Computed values

## amorphous oxide with a metal composition of In:Ga:Zn = 3:1:1, O atom (bonded to 4 In and 1 Ga; to 3 In and 1 Ga without the defect; 3.44 Å from the defect) at interstitial H (charge +1; as a hydroxyl; nearest metals In at 2.5 Å, Zn at 2.6 Å, In at 2.8 Å, In at 2.8 Å and Zn at 2.8 Å)
HSE06 on r²SCAN geometries results
remark: such values missed their lab check; a learned potential made the glass; includes a lasting rearrangement of the glass
¹⁷O quadrupolar coupling constant C_Q: -2.90 MHz

## α-cristobalite SiO2(101) with 2.4 OSiMe3 and 2.4 OH per nm², Hf atom (bonded to 4 Br, and to O of the surface) of intact adsorbed HfBr4, coverage 0.61 per nm²
HSE06 ΔSCF on r²SCAN+rVV10 geometries results
remark: not checked against measurements; one of several forms of this termination; less sure for a transition metal in a compound
Hf 4f7/2 binding energy shift relative to Hf bonded to 4 Br in gas-phase HfBr4: -1.40 eV

## a-In-Zn-O (cation ratio In:Zn = 1:5), Zn atom (neighbours O at 1.86, 1.94 and 1.98 Å; nearest metal Zn at 2.62 Å; 2.21 Å from the defect) at an O vacancy holding one H (charge 0; as H on metal; the missing O was bonded to 1 In and 2 Zn; nearest metals In at 1.7 Å, Zn at 2.2 Å, Zn at 2.5 Å, Zn at 2.6 Å and Zn at 3.1 Å)
DFT-r2SCAN results
remark: not checked against measurements; a learned potential made the glass; the isotropic part lacks core polarization; this form is never the stable one in HSE06
isotropic ⁶⁷Zn hyperfine coupling constant: 5.7 MHz
principal ⁶⁷Zn hyperfine coupling constant of smallest magnitude: -1.5 MHz
⁶⁷Zn HFC tensor principal value of intermediate magnitude: 1.8 MHz
⁶⁷Zn hyperfine principal value (largest in magnitude): 17.0 MHz

## the gas-phase reaction Cd(NEt2)2 → Cd(NEt2) + NEt2
a collision-limit estimate on PBE0-D3(BJ) results
remark: not checked against measurements
maximum possible log10 k∞ at 200 °C, k∞ in s⁻¹: -3.7
maximum possible log10 k∞ at 300 °C, k∞ in s⁻¹: 0.4
maximum possible log10 k∞ at 400 °C, k∞ in s⁻¹: 3.4

## conversion of adsorbed AlCl3 and adsorbed CoCl2 into adsorbed AlCl4 and adsorbed CoCl on Al/Co-terminated CoAl(110)
r²SCAN+rVV10//rev-vdW-DF2 results
remark: the same calculation in rev-vdW-DF2 missed its lab check; the energy of spin polarization is rev-vdW-DF2's; may be too high, as its change with spin is borrowed; only an estimate, as no saddle converged; the slab's lower magnetic state isn't used
activation energy relative to the separately adsorbed reactants: 1.16 eV

## the gas-phase dissociation ZnEt(OiPr) → ZnEt + OiPr
PBE0-D3(BJ)//ωB97X-D3(BJ) results
remark: not checked against measurements
bond dissociation energy at 0 K: 3.56 eV

## Zr2Si (#140), N interstitial defect (N_i)
RPBE results
remark: not checked against measurements
E_f − E_f,min for N sites, Zr-rich limit bounded by zero native defect formation energy: 0.18 eV
E_f − E_f,min for N sites, Si-rich limit bounded by zero native defect formation energy: 0.00 eV
ΔEf relative to the most stable N site (midpoint chemical potentials): 0.00 eV

## amorphous oxide with a metal composition of In:Ga:Zn = 4:2:3, O atom (bonded to 2 In and 1 Zn; to 2 In and 2 Zn without the defect; 3.93 Å from the defect) at interstitial H (charge -1; as a hydroxyl; nearest metals Zn at 2.3 Å, Zn at 2.3 Å, Zn at 2.5 Å, In at 2.7 Å and In at 3.1 Å)
DFT-r2SCAN results
remark: such values missed their lab check; a learned potential made the glass; it may ionize in a larger cell; metals trap two of the electrons, and in HSE06 such forms are almost never as stable as charge +1
¹⁷O quadrupolar coupling constant C_Q: 4.96 MHz
η (EFG): 0.28

## aqueous [InCl3(OH)(H2O)2]⁻, distorted octahedral, singlet
ωB97M-V/SMD//B3LYP-D4 with no outer waters results
In IAO atomic charge: 1.21 e
mean IAO ligand charge ⟨q(Cl)⟩: -0.60 e
sum of IAO atomic charges over the OH ligand: -0.66 e
average intrinsic atomic orbital (IAO) charge per coordinated water molecule: 0.12 e
net atomic charge of the most positive H from IAO population analysis: 0.428 e

## clean C54-TiSi2(001), tricarbonyl(trimethylenemethane)ruthenium adsorbed on a full inhibitor layer of butanethiol (bound by BuSH → C4H9S* + H*; 5.1 per nm²), less one molecule per cell,, cell footprint 1.57 nm²
rev-vdW-DF2//r²SCAN+rVV10 results
remark: not checked against measurements; includes a rearrangement of the surface; the slab has a lower form
adsorption energy for molecular (undissociated) adsorption, negative if favorable: -0.36 eV

## wurtzite AlN with Sr on 8.33% of the cation sites and Zr on 8.33% of the cation sites, stress-free, one quasi-random Al40Sr4Zr4N48 cell
DFT-PBEsol results
remark: the same calculation in r2SCAN+rVV10 missed its lab check
kt^2: 7.7 %

## aminated monoclinic HfO2(001) with 3.8 × 10¹⁴ cm⁻² bridging NH2 and 3.8 × 10¹⁴ cm⁻² bridging OH, C atom (in C5H7O2; bonded to O and 2 C; one of 2 alike) of reacted acetylacetone (enol) (split into C5H7O2 (on Hf) and H (on N)), adsorbed at a surface density of 0.95 × 10¹⁴ per cm²
r²SCAN+rVV10 results
remark: the surface is metastable, as it has a lower form; other products may be lower
bond length d(C-O): 1.30 angstrom
minimum bond distance r_min(C–C): 1.38 angstrom
longest C–C bond length: 1.50 angstrom
height relative to the topmost heavy atom of the surface before adsorption: 1.3 angstrom

## Ti_ad on the Se-terminated surface of free-standing monolayer WSSe (Janus 2H)
r²SCAN+rVV10+SOC results
remark: such values missed their lab check
E(2+/1+) - E_VBM: -0.53 eV
E_CBM - E(2+/1+): 2.11 eV
charge-state transition energy E(+2/+1) on the absolute vacuum scale: -5.96 eV

## reaction Ru(C2H5)Cp(CO)2* + O* → Ru(C2H5)Cp(CO)* + CO2* on Ru(10-15)
optB88-vdW//rev-vdW-DF2 results
remark: the same calculation in rev-vdW-DF2 missed its lab check; a lower path, on which other bonds change too, may exist; a much lower path may exist
activation energy relative to the separately adsorbed reactants: 2.11 eV

## Al diffusion along the Σ5 (310)[001] symmetric tilt grain boundary in fcc Cu
DFT-r2SCAN results
remark: this method missed its lab check; may depend on the cell's width
Q along [1-30] (formation + migration): 1.17 eV
change in diffusion activation energy from bulk to boundary (direction of lowest activation energy): -0.97 eV
segregation-corrected activation energy difference, Qgb + E_seg − Q_bulk (easiest direction): -1.16 eV

## zinc-blende AlP, Ti interstitial defect (Ti_i), using elemental reference phases for the atomic chemical potentials
r²SCAN with HSE06 band edges results
remark: a lower state may be missing; not checked against measurements
energy of defect formation with the Fermi level at the gap centre: 1.11 eV
equilibrium charge state for a mid-gap Fermi level: 1 e

## GaAs (F-43m) with C on 3.12% of the As sites (6.9×10²⁰ cm⁻³), periodic array of neutral dopants, at the undoped r2SCAN lattice, no spin-orbit coupling
TASK on r²SCAN geometries results
remark: not checked against measurements
Fermi level depth below the valence band maximum (undoped host, rigid-band approximation, same hole concentration): 0.236 eV
g(EF) of the undoped host in the rigid-band model at equal hole concentration: 4.6e+21 per eV per cm³

## wurtzite GaN with Li on 12.5% of the cation sites and Ti on 25% of the cation sites, stress-free, one quasi-random Ga30Ti12Li6N48 cell
DFT-PBEsol results
remark: the same calculation in r2SCAN+rVV10 missed its lab check
εxx^∞ (x ⊥ c): 6.65
electronic dielectric constant along [0001]: 7.10

## monoclinic (P21/c) Hf0.5Zr0.5O2 with La on 3.12% of the cation sites and F on 1.56% of the anion sites, stress-free, one quasi-random Zr16Hf15LaO63F cell
r²SCAN+rVV10 results
mass density: 7.855 g/cm³
effective frequency of the polar phonons: 341 cm⁻¹

## one N atom replacing one O atom in amorphous In-Ga oxide (In:Ga atomic ratio 1:5), replacing O that was bonded to Ga at 1.89, 1.93, 2.06 and 2.28 Å, Fermi energy at the conduction band edge, with respect to ½N2 and ½O2
DD-PBE0 results
remark: a learned potential made the glass; not checked against measurements, and a related check on crystals missed; a single hole may be bound too weakly; one site in one model
E_f (q = 0): 5.05 eV

## monoclinic Ga2O3, H-S pair (H_i–S_O), charge +1, at a 3-fold site of O, C1 symmetry, local vibrational mode: the highest of 2, mainly a stretch of O-H
PBEsol at r²SCAN's lattice results
remark: the structure may be metastable in r2SCAN; rough, as the stretch pulls hard on its neighbours
ω_harm: 3248 cm⁻¹

## conversion of adsorbed Ir(CH2CHCH2)(CO)3 and adsorbed hydrogen into adsorbed Ir(CO)3 and adsorbed CH3CHCH2 on Al/Ir-terminated IrAl(110)
harmonic transition-state theory on r²SCAN+rVV10//rev-vdW-DF2 results
remark: the same calculation in rev-vdW-DF2 missed its lab check on barriers; only an estimate, as no saddle converged
log10 of the forward rate coefficient in s⁻¹ per surface site at 200 °C, for unit coverages of the reactants: 4.8
log10 of the forward rate coefficient in s⁻¹ per surface site at 300 °C, for unit coverages of the reactants: 6.3
log10 of the forward rate coefficient in s⁻¹ per surface site at 400 °C, for unit coverages of the reactants: 7.4
log10 of the reverse rate constant in s⁻¹ at 300 °C, per site at unit coverages: 4.9

## Al self-diffusion along the Σ11 (332)[1-10] symmetric tilt grain boundary in fcc Al
RPBE results
remark: the same calculation in r2SCAN missed its lab check
energy required to form an Al vacancy: 0.46 eV
energy required to form an Al self-interstitial: 0.45 eV

## a-InGaZnO4 (cooling rate 270 K/ps), In atom (bonded to 6 O at 2.03 to 2.27 Å), pristine structure from quench run 3
DFT-r2SCAN results
remark: such values missed their lab check, which had only other elements; a learned potential made the glass
¹¹⁵In quadrupolar coupling constant C_Q: 234 MHz
η (EFG): 0.67